Calculated properties

r2SCAN+rVV10 run on clean, dimerized Si₀.₅Ge₀.₅(100) with p(2x2) dimer buckling, surface Si atom (bonded to 2 Si and Ge, and to O of the adsorbate; 0.7 Å below the adsorbate-free surface's top heavy atom) beside intact adsorbed H2O2, coverage 0.82 per nm² (remark: one random arrangement of the alloy; at best metastable, as a reacted form is lower) finished: Si-Si bond distance = 2.36 Å, Si-Ge bond distance = 2.49 Å, distance from surface Si to the bonded O atom of the adsorbate = 1.92 Å